DFT results

Formula; Space group; Method; Result
Fe5Hf4V; P4/mmm; r²SCAN; V/N 15 A^3/atom
KSrP; Pnma; HSE; computed VBM–CBM gap 2.0 eV
AuPd4Y; F-43m; r²SCAN; "closest Pd–Pd contact distance 2.63 Å; nearest-neighbour bond length d(Pd–Au) 3.10 Å; nearest-neighbour bond length d(Y–Pd) 3.10 Å"
Mg2Ag2Zn; C2/m; r²SCAN; "Ag 4d partial density of states at the Fermi level per eV per Ag atom 0.029; Zn 3d partial density of states at the Fermi level per eV per Zn atom 0.004"